First-principles data

ordered In0.625Ga0.375As in Pmm2, orthorhombic, Pmm2 site ordering, fraction of unlike pairs = 54%; PBEsol; volume 26.1 Å³ per atom
C7H6Cl4N2O2 in Cc, at 4 GPa; r2SCAN; calculated band gap 2.95 eV
YS in F-43m; PBEsol; formation energy -1.66 eV per atom
Ti2VSi2 in P4/mbm; r2SCAN; density 4.657 g/cm³; mean distance to the nearest neighbour 2.454 Å; lattice constant a 6.450 Å; lattice constant c 3.477 Å; mean distance from the Ti site to its 6 nearest neighbours 2.586 Å
MoRu4Al3 in Cmmm, Cmmm order with 42% unlike pairs; LDA (remark: doubtful: it includes the strain energy of another functional's geometry); formation energy -0.54 eV per atom
Ge3Sn8C in P3m1, -3% biaxial strain in the (0001) plane; PET-OMat-S (machine-learned potential); energy relative to the unstrained cell 14.73 meV/atom; mean in-plane stress, positive in tension -2.640 GPa
C1 La1 O1 in C2/m, monoclinic; r2SCAN; volume 17.2 Å³ per atom
Ge1 S2 in P41212, tetragonal; evGW@r2SCAN; calculated band gap 3.75 eV; vs measured: Ge1 S2 (amorphous): optical gap 3.2 eV (298 K, approximate)
Ag1 Cd1 Cs1 Se2 in I-4m2, tetragonal; evGW0@r2SCAN; calculated smallest direct gap 2.013 eV; median energy of the optical transitions 6.494 eV
LiMgLa2Ir2Si4 in C222; PET-OMat-S (machine-learned potential); shear modulus (Hill average) 57.81 GPa; Young's modulus (Hill average) 147.3 GPa; Poisson's ratio (Hill average) 0.274; longitudinal speed of sound in a polycrystal 5.043 km/s; transverse speed of sound in a polycrystal 2.813 km/s; elastic Debye temperature 353.8 K
infinite-layer YNiO2; HSEsol (remark: doubtful); magnetic moment 0.24 μB per atom
Al2 Co2 Ir1 Mn2 Ni1 in Imma, orthorhombic; PBEsol; formation energy -0.38 eV per atom